Calculated properties

Bi$_{2}$AgK$_{5}$ (R$\bar{3}$m) by r2SCAN+rVV10 → energy above the convex hull 1 meV atom⁻¹, cohesive energy 2.06 eV atom⁻¹, density ρ 3.93 g cm⁻³, DFT+SOC formation energy -0.440 eV atom⁻¹
IrMnMgO$_{6}$ (P$\bar{3}$1c) by r2SCAN+U → minimum manganese–oxygen bond distance d$_{min}$ 1.92 Å, minimum iridium–oxygen bond distance d$_{min}$ 1.93 Å, minimum magnesium–oxygen bond distance d$_{min}$ 2.01 Å